Crystal, Symmetry, System, Method, Remark, Result, lab value
monoclinic GaB5Sb2As4, Cm, -, GGA-PBE, -, formation energy from the elements 0.20 eV per atom, -
HfZr2TiO8, I-4, -, r2SCAN+D3(BJ)-ATM, -, V/N 11.0 A^3/atom, -
(11-20) trigonal InGaPSb surface, P3m1, d_slab = 4.2 Å, GGA-PBEsol, -, average nearest-neighbor distance ⟨d_NN⟩ 2.421 Å; distance between the top and bottom atomic planes of the slab 2.853 Å; minimum interatomic distance 2.301 Å, -
orthorhombic titanium oxybromide, Pmmn, "substitutional tellurium impurity at the bromine site (Te(Br)), 25% Te-doped", r2SCAN+rVV10, -, unit cell dimension a 3.425 Å; unit-cell parameter b 3.884 Å; lattice parameter c 8.522 Å; average distance from the dopant site to its 2 nearest neighbors 2.604 Å; volumetric strain based on volume per atom 5.774 %, -
triclinic MgH2MoO5, P-1, "neutral oxygen vacancy (V(O)) (site 3 of 5), supercell size: 36 atoms, reference: pure elements", RPBE, doubtful: it includes the strain energy of another functional's geometry, energy of formation 4.91 eV, -
trigonal bismuth telluride iodide, P3m1, -, HSEsol, -, "computed direct gap E_g,dir 1.539 eV", BiTeI (P-3m1): band gap = 0.38 eV
(111) vacancy-ordered double perovskite cesium zirconium iodide surface, -, d_slab = 6.7 Å, HSE06@PBE, -, conduction band minimum below the vacuum level 3.05 eV, -
Ta3CN2, Imm2, -, GGA-PBEsol, -, unit cell dimension a 2.961 Å; unit-cell parameter b 5.722 Å; lattice parameter c 15.37 Å, -
tistarite (titanium sesquioxide), -, "(0001) surface, d_slab = 9.3 Å", r²SCAN, -, "near-Fermi-level density of states (DOS, window half-width ≈ 0.2 eV) 1.032 states/eV per atom", -
CuAu-I-type Ga2AsSb, -, "neutral lithium interstitial (Li(i)), 32-atom simulation cell, +2.4% equibiaxial strain parallel to (001)", GGA-PBEsol, -, maximum change in position of a host atom 0.104 Å, -
(101) MoSi2-type FeAl2 surface, -, d_slab = 14.0 Å, GGA-PBE, doubtful, vacuum work function 4.13 eV, -
(110) zinc-blende aluminium phosphide surface, -, d_slab = 9.7 Å, PBE+D3(BJ), -, "computed direct gap E_g,dir 1.294 eV", "bulk AlP (zincblende, F-43m): smallest direct gap = 3.63 eV (at zone centre, extrapolated to 0 K)"
orthorhombic Ag2PdSn, Pmn21, -, GGA-PBEsol, -, unit cell dimension a 4.678 Å; unit-cell parameter b 4.926 Å; lattice parameter c 5.954 Å; density ρ 10.67 g cm⁻³; average nearest-neighbor distance ⟨d_NN⟩ 2.829 Å; minimum interatomic distance 2.820 Å, -
rhombohedral AgCu3O2, R-3m, "neutral hydrogen interstitial (H(i)), 24-atom simulation cell", r²SCAN, -, maximum change in position of a host atom 0.408 Å, -
ThCr2Si2-type BaZn2As2, -, "neutral arsenic-on-zinc antisite (As(Zn)), supercell size: 25 atoms, reference: pure elements", GGA-PBEsol, -, energy of formation 1.99 eV, -
HfZrSi2O8, I-4m2, "B substituting for Si (site 2 of 2), 25% B", GGA-PBE, -, total magnetization of the cell 1 μB; max. atomic spin moment m_s 0.187 μB, -
germania, -, "thin (101)-oriented layer, ca. 7 Å thick, outermost oxygen exchanged for sulfur", PBE0@PBE, -, "computed direct gap E_g,dir 2.628 eV", -
periclase (magnesia), -, "substitutional antimony impurity at the magnesium site (Sb(Mg)), 1-in-27 replacement", GGA-PBE, -, substitutional energy 8.52 eV, -
SnCdTe2, R-3m, "(11-20) surface, 8.7 Å film", MACE-MPA-0 (machine-learned potential), -, specific surface energy 0.13 J/m^2, -
trigonal GeSi5C6, P3m1, "neutral copper interstitial (Cu(i)), 48-atom simulation cell", r²SCAN, doubtful, total magnetization of the cell 0.193 μB; max. atomic spin moment m_s 0.005 μB, -
Ge4O2SeTe, Pm, -, GGA-PBE, -, computed band gap 0.17 eV, -
bcc molybdenum, -, "substitutional nickel atom (Ni(Mo)), 1-in-32 replacement", r²SCAN, -, "near-Fermi-level density of states (DOS, window half-width ≈ 0.4 eV) 0.666 states/eV per atom", -
Ga2AlPSb2, P3m1, "neutral Al vacancy, 24-atom cell", r²SCAN, -, "near-Fermi-level density of states (DOS, window half-width ≈ 0.4 eV) 0.289 states/eV per atom", -
In2GaAlN4, Cm, "(010) surface, 8.4 Å film", BLYP, -, conduction band minimum below the vacuum level 4.16 eV, -